formula, space group, system, theory, remark, result
C3 Mo4 Si1, Pmm2, "gallium-on-silicon substitution, substituted fraction x = 1/4", HISS, -, mean density of states in a window of roughly ±0.4 eV centred on EF 0.247 states/eV per atom
Y5Rh2Pt, Fmmm, "neutral Y vacancy (4-fold site), 32-atom cell", DFT-r2SCAN, -, mean density of states in a window of roughly ±0.4 eV centred on EF 0.763 states/eV per atom
MgTaNi2, P4/mmm, -, HSE12, -, mean density of states in a window of roughly ±0.4 eV centred on EF 0.295 states/eV per atom
B2 Cu5 Pd5, F-43m, "neutral copper vacancy (14-fold site), supercell of 24 atoms", DFT-HSE06, -, mean density of states in a window of roughly ±0.4 eV centred on EF 0.263 states/eV per atom
Nb1 O6 Ra2 V1, Fm-3m, "neutral radium vacancy, supercell of 30 atoms", DFT-r2SCAN, not the ground state, mean density of states in a window of roughly ±0.4 eV centred on EF 0.167 states/eV per atom; spin polarisation in the vicinity of the Fermi level 99.94 %; cell spin magnetic moment 4 Bohr magnetons; highest spin moment of any atom 1.283 Bohr magnetons
Mo3 N6 Ti1 Zr2, P312, "phosphorus-on-nitrogen substitution, substituted fraction x = 1/18", DFT-r2SCAN, "doubtful: the cells may differ in a second way, such as a distortion that only some of them made, so their differences needn't come from the stated change", mean density of states in a window of roughly ±0.4 eV centred on EF 0.302 states/eV per atom
SrCaMg8Ge6, I4/mmm, -, optB86b-vdW, -, mean density of states in a window of roughly ±0.4 eV centred on EF 0.202 states/eV per atom
Al3 Ni1 Ru2 U3, P31m, "neutral uranium interstitial, supercell of 27 atoms", DFT-r2SCAN, -, mean density of states in a window of roughly ±0.4 eV centred on EF 1.078 states/eV per atom; spin polarisation in the vicinity of the Fermi level 39.11 %; cell spin magnetic moment 22.25 Bohr magnetons; highest spin moment of any atom 2.210 Bohr magnetons
Al2 Ba2 Ge2 Hg1 Zn3, C2, -, DFT-r2SCAN, -, mean density of states in a window of roughly ±0.4 eV centred on EF 0.301 states/eV per atom; energy relative to the composition-weighted average of BaZn2AlGe and BaHg2AlGe in their Imm2 forms -16.71 meV atom⁻¹
Ge3 Sn1, P-1, -, DFT (LDA), -, mean density of states in a window of roughly ±0.4 eV centred on EF 0.093 states/eV per atom
N3 Zr4, P-1, -, r²SCAN+D3(BJ)-ATM, -, mean density of states in a window of roughly ±0.4 eV centred on EF 0.364 states/eV per atom
HfNbRh6, P4/mmm, -, r²SCAN+SOC, -, mean density of states in a window of roughly ±0.4 eV centred on EF 0.694 states/eV per atom
MgV2O4, I41/amd, "Ta substituting for Mg, 1 in 4", optB88-vdW, "not the ground state; doubtful: the cells may differ in a second way, such as a distortion that only some of them made, so their differences needn't come from the stated change", mean density of states in a window of roughly ±0.4 eV centred on EF 0.563 states/eV per atom
Mg1 Pd9 Ti2, P4/mmm, -, rev-vdW-DF2, -, mean density of states in a window of roughly ±0.4 eV centred on EF 0.627 states/eV per atom
Hf1 P2 Sb2 Zr3, P3m1, "bromine-on-phosphorus substitution (next to 3 Hf and 3 Zr), substituted fraction x = 1/8", r²SCAN+SOC, -, mean density of states in a window of roughly ±0.4 eV centred on EF 0.294 states/eV per atom
Co3 Ni3 Pt2, Pmmm, -, DFT-r2SCAN, -, mean density of states in a window of roughly ±0.4 eV centred on EF 0.866 states/eV per atom; spin polarisation in the vicinity of the Fermi level -68.96 %; highest spin moment of any atom 2.107 Bohr magnetons